compound; symmetry; case; functional; remark; result; observed
Fr2Te3(110) surface; Cmc21, no. 36; 20.8 Å film; PBEsol; -; E_vac − E_VBM 4.00 eV; -
WMoS2Se2; P3m1, no. 156; Sb at the Se position (next to 3 Mo), 1 in 8; HSE06+D3(BJ); doubtful: it includes the strain energy of another functional's geometry; ΔE_sub 2.22 eV; -
Ca6AuZn5; C2/m, no. 12; -; HSE06; -; density of states within about 0.4 eV of the Fermi energy 0.543 states/eV per atom; -
Pt2AgS3; P-3m1, no. 164; -; HSE06; -; heat of formation -0.45 eV per atom; -
tetradymite-type Bi2Te2Se; -; -; r2SCAN+D3(BJ); -; "cell length a 4.303 angstrom; c 30.96 angstrom"; a = 4.298 Å (tetradymite type)
USbTe; P4/nmm; neutral Sb vacancy, 24-atom cell; LDA; -; "density of states within about 0.4 eV of the Fermi energy 2.434 states/eV per atom; electron spin polarization in an energy window around E_F 83.23 %; maximum spin magnetic moment on a single atom 2.346 Bohr magnetons"; -
MgZr2Ti; P4/mmm, no. 123; -; MACE-MPA-0 (machine-learned potential); -; volume per atom 21.5 A^3/atom; -
MnFeBr4; R-3m, no. 166; S at the Br position (next to 3 Mn), 1 in 16; r²SCAN; doubtful: it includes the strain energy of another functional's geometry; ΔE_sub 1.19 eV; -